Calculated properties

| Crystal | Space group | Theory | Remark | Result |
|---|---|---|---|---|
| As1 Ba3 Cd1 K1 S3(0001) surface | R3m, rhombohedral | r²SCAN | may be polar | surface energy 0.28 J/m2 |
| Zn3W3O8 | P63mc | r²SCAN | - | density 7.95 g/cm³; energy above competing phases 74 meV/atom; cohesive energy 5.42 eV/atom |